{"formula": "In2GaAl2As5", "sg": "Imm2", "xc": "PBEsol", "conduction-band effective mass [m_e]": 0.04}
{"formula": "Mg2Cd3Se3Te2", "sg": "R3m", "xc": "PBEsol", "conduction-band effective mass [m_e]": 0.08}
{"formula": "CaZnS2", "sg": "Pmmn", "xc": "r²SCAN+rVV10", "conduction-band effective mass [m_e]": 0.48}
{"formula": "NaAlSn2O6", "sg": "R3", "xc": "HSE06", "conduction-band effective mass [m_e]": 0.30}
{"formula": "Ge6SnSe8", "sg": "R-3", "xc": "SOGGA", "conduction-band effective mass [m_e]": 0.75}
{"formula": "Ta2Ga2O2BrCl7", "sg": "P1", "xc": "r²SCAN+rVV10", "remark": "doubtful", "conduction-band effective mass [m_e]": 1.07}
{"formula": "PbO", "sg": "P63mc", "xc": "vdW-DF-cx", "conduction-band effective mass [m_e]": 0.54}
{"formula": "CsPdO6I", "sg": "P312", "xc": "HSE12+SOC", "conduction-band effective mass [m_e]": 1.93}
{"formula": "Lu4SnGe3O14", "sg": "R-3m", "xc": "r²SCAN", "conduction-band effective mass [m_e]": 0.32}
{"formula": "CsKS", "sg": "P4/nmm", "xc": "LDA", "conduction-band effective mass [m_e]": 0.35}
{"formula": "SnHgS2", "sg": "P-3m1", "xc": "GLLB-SC", "conduction-band effective mass [m_e]": 0.38}
{"formula": "Ca2BiF", "sg": "P21/c", "xc": "r²SCAN", "conduction-band effective mass [m_e]": 0.41}
{"formula": "AgC4N3", "sg": "Ima2", "case": "sheet, 1 layer", "xc": "LDA", "remark": "doubtful", "conduction-band effective mass [m_e]": 2.92}
{"formula": "KGeF3", "sg": "P21/m", "xc": "r²SCAN", "remark": "doubtful", "conduction-band effective mass [m_e]": 1.35}
{"formula": "Ca3Ga2P4", "sg": "C2/c", "xc": "SCAN+rVV10", "conduction-band effective mass [m_e]": 0.41}
{"formula": "CdSnSCl2", "sg": "Cmcm", "case": "sheet, 1 layer", "xc": "HSE06", "remark": "doubtful", "conduction-band effective mass [m_e]": 0.61}